Calculated properties

Formula  Case  Functional  Remark  net areal density of Al atoms added per cycle at 400 °C [atoms/nm²]  net areal density of Ni atoms added per cycle at 400 °C [atoms/nm²]
thermal ALD of Ni2Al3 on Al-terminated Ni2Al3(10-11) from Ni(tmeda)Cl2, then Al(CH3)3, then H2  doses: 10 Pa for 2 s then 100 Pa for 10 s then 100 Pa for 10 s, with 5 s purges, tmeda: tetramethylethylenediamine  a mean-field microkinetic model on rev-vdW-DF2 (worse than guessing on published processes)  this model missed its lab check; the precursor already loosens a ligand as it lands; the model has no sink for the precursor's carbon, so any that stays limits growth; self-limited growth, with solid C favoured; the amount may depend on the film's assumed reach  28  17